Computed values

formula, case, functional, remark, result
amorphous Ga-Zn oxide (Ga:Zn = 1:2), "Zn atom (bonded to 3 O and 1 H; to 4 O without the defect; 1.66 Å from the defect) at interstitial H (charge -1; as H on metal; nearest metals Zn at 1.6 Å, Zn at 1.7 Å, Zn at 2.3 Å, Zn at 2.5 Å and Ga at 2.9 Å)", r2SCAN meta-GGA, such values missed their lab check; a learned potential made the glass; usually not the lowest form at this charge, electric quadrupole interaction constant C_Q(⁶⁷Zn) -30.4 MHz; quadrupolar asymmetry parameter ηQ 0.51
amorphous Ga-Zn-O with Ga:Zn = 1:1, "Zn atom (bonded to 4 O; 3.02 Å from the defect) at interstitial H (charge +1; as a hydroxyl; nearest metals Zn at 2.4 Å, Zn at 2.5 Å, Zn at 2.5 Å, Ga at 3.0 Å and Zn at 3.0 Å)", LAK on r2SCAN geometries, such values missed their lab check; a learned potential made the glass, electric quadrupole interaction constant C_Q(⁶⁷Zn) 23.5 MHz
amorphous In-Zn-O with In:Zn = 1:5, "Zn atom (bonded to 4 O at 1.93 to 2.05 Å), defect-free, quenched sample 3", HSE06 on r2SCAN geometries, such values missed their lab check; a learned potential made the glass, electric quadrupole interaction constant C_Q(⁶⁷Zn) -27.8 MHz
amorphous Ga-Zn-O with Ga:Zn = 5:1, "Zn atom (bonded to 4 O; 3.53 Å from the defect) at an O vacancy (charge 0; the missing O was bonded to 3 Ga; nearest metals Ga at 1.6 Å, Ga at 1.7 Å, Ga at 2.3 Å, Ga at 3.2 Å and Ga at 3.3 Å)", HSE06 on r2SCAN geometries, such values missed their lab check; a learned potential made the glass; includes a lasting rearrangement of the glass, electric quadrupole interaction constant C_Q(⁶⁷Zn) -25.0 MHz
amorphous In-Zn oxide (In:Zn = 1:2), "Zn atom (bonded to 4 O; 3.58 Å from the defect) at an O vacancy holding one H (charge +1; as H on metal; the missing O was bonded to 2 In and 2 Zn; nearest metals Zn at 1.9 Å, In at 2.3 Å, Zn at 2.6 Å, In at 2.7 Å and Zn at 3.1 Å)", LAK on r2SCAN geometries, such values missed their lab check; a learned potential made the glass, electric quadrupole interaction constant C_Q(⁶⁷Zn) 25.8 MHz
a-InGaZnO (In:Ga:Zn = 1:1:2), "Zn atom (bonded to 4 O; 3.52 Å from the defect) at an O vacancy holding one H (charge +1; as H on metal; the missing O was bonded to 1 Ga and 3 Zn; nearest metals Zn at 1.8 Å, Zn at 1.8 Å, Zn at 2.2 Å, Ga at 2.7 Å and Zn at 3.3 Å)", LAK on r2SCAN geometries, "such values missed their lab check; a learned potential made the glass; the sign means little, as η is near 1", electric quadrupole interaction constant C_Q(⁶⁷Zn) -10.7 MHz
a-InGaZnO (In:Ga:Zn = 1:3:6), "Zn atom (bonded to 4 O at 1.89 to 2.05 Å), defect-free, quenched sample 8", r2SCAN meta-GGA, "such values missed their lab check; a learned potential made the glass; the sign means little, as η is near 1", electric quadrupole interaction constant C_Q(⁶⁷Zn) -18.4 MHz; quadrupolar asymmetry parameter ηQ 0.91
amorphous In-Zn-O with In:Zn = 5:1, "Zn atom (bonded to 4 O at 1.94 to 2.06 Å), defect-free, quenched sample 6", HSE06 on r2SCAN geometries, such values missed their lab check; a learned potential made the glass, electric quadrupole interaction constant C_Q(⁶⁷Zn) 12.1 MHz